First-principles data

- SiCl3N(CH3)2(ads) → N(CH3)2(ads) + SiCl3(ads) on ZrSi2(021) (Si termination, axis order c < a < b): optB88-vdW//rev-vdW-DF2 (remark: the same calculation in rev-vdW-DF2 missed its lab check; a lower path, on which other bonds change too, may exist; only an estimate, as no saddle converged) activation energy (E_a) relative to the adsorbed reactant state 1.42 eV, apparent activation energy relative to the gas-phase reactant 0.61 eV